Pt2Al3 (P-3m1) by r2SCAN+rVV10 -> density ρ 9.88 g/cm3, energy relative to the most stable decomposition products -58 meV per atom, atomisation energy per atom 5.75 eV per atom, DOS at E_F 0.17 per eV per atom; vs measured: Pt2Al3 (phase not stated): density 9.862 g/cm³ (phase stable below 1794 K, X-ray)
zirconium orthosilicate (ZrSiO₄) (I4₁/amd), magnesium at an interstitial site (Mgᵢ) by r2SCAN, against HSE06's band edges -> donor ionization energy 1.10 eV, acceptor level above the VBM 5.89 eV, distance of the deepest charge transition level from the closer band edge 1.16 eV
molybdenum nickel silicide (Mo₉NiSi₆) (I4̄2m), (001) surface, spin-restricted by r²SCAN -> surface energy per unit area 2.4 J/m²
Y16Hf4N20F (P-4), no spin by r²SCAN -> average volume per atom 14 A^3/atom
CrP2O7 (P21) by r2SCAN+rVV10 -> density ρ 3.10 g/cm3, energy relative to the most stable decomposition products 9 meV per atom, atomisation energy per atom 5.37 eV per atom
ZnGaPS (010) (Pmm2) by r2SCAN+rVV10 (remark: from the mean of two faces 0.7 eV apart) -> electron affinity (semilocal DFT) 4.28 eV, ionization potential (semilocal DFT) 5.45 eV
tantalum iron boride (TaFe₂B₂) (P4/mbm) by r²SCAN -> density ρ 10.22 g/cm3, energy relative to the most stable decomposition products 419 meV per atom, atomisation energy per atom 6.01 eV per atom, DOS at E_F 0.25 per eV per atom
sodium erbium scandium bromide (Na₂₄Er₇ScBr₄₈) (P1̄) by r2SCAN+rVV10 -> average volume per atom 28 A^3/atom
Sr3TiVO7 (I4mm) by r2SCAN+U (remark: the magnetic order is undecided) -> highest magnetic moment on any atom 0.76 μ_B, volume magnetization μ_0M 0.00 T
gadolinium nickel oxide (GdNi₇O₁₂) (Im3̄), neutral oxygen-site vacancy (VO) by r2SCAN+U -> vacancy-induced Δμ_tot 2 μ_B
barium strontium tantalum oxide (BaSrTa₂O₇) (Immm) by r2SCAN+rVV10 -> shear modulus of elasticity 77 GPa, E-modulus 195 GPa
manganese vanadium oxide (MnVO₄) (Imma) by r2SCAN+U -> shear modulus of elasticity 72 GPa, E-modulus 182 GPa